Calculated properties

the reaction N2H4* → 2 NH2* on Mo(110) precovered with 1.7 (Cp) per nm², 1.75 nm² cell; harmonic transition-state theory on r2SCAN+rVV10//rev-vdW-DF2 (remark: the same calculation in rev-vdW-DF2 missed its lab check on clean surfaces' barriers); 200 °C forward rate constant, log10(k/s⁻¹) 10.7; 300 °C forward rate constant, log10(k/s⁻¹) 11.2; 400 °C forward rate constant, log10(k/s⁻¹) 11.6; log10 of the reverse reaction rate per site in s⁻¹ at unit coverages and 300 °C -15.5